Calculated properties

Task: estimate the PBEsol ΔSCF on r2SCAN+rVV10 geometries result for a surface Ga atom (bonded to 3 O, and to O of the adsorbate; 1.0 Å below the adsorbate-free surface's top heavy atom) beside adsorbed atomic O on amorphous InGaZnO4 with 6.9 OH groups/nm² (coverage 0.86 per nm²) (remark: its lab check passed, but had no case like this; one small patch, and a learned potential made the glass; the surface is metastable, as it has a lower form; a bond of the surface opens).
Answer: Ga 2p3/2 relative binding energy (substrate line set to zero) 0.42 eV

Task: estimate the r2SCAN ΔSCF on r2SCAN+rVV10 geometries result for a surface Ga atom (bonded to 3 N, and to Cl of the adsorbate; level with the adsorbate-free surface's top heavy atom) beside reacted SiH2Cl2 (split into ClH2Si (on Ga and N) and Cl (on Ga)) on clean GaN(10-10) slab (coverage 1.01 per nm²) (remark: its lab check passed, but had no case like this; other products may be lower).
Answer: Ga 2p3/2 relative binding energy (substrate line set to zero) 0.91 eV, Ga 2p3/2 BE shift from the substrate line (initial-state part only) 0.69 eV and final-state contribution to the Ga 2p3/2 core-level shift relative to the substrate peak 0.22 eV